With r2SCAN ΔSCF on r2SCAN+rVV10 geometries, we obtain for a surface Si atom (bonded to 4 Ni and Si, and to C of the adsorbate; level with the adsorbate-free surface's top heavy atom) beside intact adsorbed Ru(EtCp)2 on bare NiSi(010), in the setting Pnma, whose b is the shortest axis (coverage 0.44 per nm²) (remark: its lab check passed, but had no case like this; the thin slab distorts; the surface is metastable, as it has a lower form; partly dissociated, with a bond stretched by over 18%) a core-level Si 2p3/2 binding energy (from the Fermi level, calibrated to one measured line) of 99.43 eV, a core-level Si 2p3/2 binding-energy shift (relative to the substrate's own line) of -0.14 eV, an initial-state part of the Si 2p3/2 shift (relative to the substrate's own line) of -0.10 eV and a final-state (screening) part of the Si 2p3/2 shift (relative to the substrate's own line) of -0.04 eV.
Calculations on zinc substituting for hafnium near the interface of amorphous HfO₂ on amorphous InGaZnO₄ (0.5 Å from interface 2 in a-HfO₂, coordinated by 8 O) with TASK (remark: one site in one model; involves a charge at which the stack's own anions bond to each other; not converged with the cell's size; the same calculation in HSE06 missed its lab check) yield an effective correlation energy U (charge -1) of -0.10 eV.
With rev-vdW-DF2, we obtain for bond scission Si₃H₈* → SiH₃SiHSiH₃* + H* on Ru/Si-terminated CsCl-structure RuSi(110) bearing 2.1 coadsorbed trimethylenemethane per nm² (0.97 nm² cell, tmm: trimethylenemethane) (remark: not checked against measurements; an adsorbate has partly split; it may split as it lands; the surface itself rearranges; a bond is so stretched that an adsorbate may be little more than its pieces; the layer rearranges into a higher form than its reference, and a lower one may exist) a reaction energy (each species adsorbed separately) of 0.51 eV.
Calculations on the aqueous cleavage of the Si-O bond of SiF3-OSi(NH2)3 (a cluster model of silicon oxynitride) by water (helped by H3PO4) (3 further explicit waters, etchant at 1 mol/L, associative path) with ωB97M-V/C-PCM//B3LYP-D4 (remark: this method missed its lab check; another of the molecules may react from a side branch more easily) yield a Gibbs energy barrier at 25 °C (largest rise from the reactants or any minimum reached first, even off the path) of 43.3 kJ/mol and a log10 of the Eyring rate per bond in s⁻¹ (25 °C, 1 mol/L of etchant) of 5.2.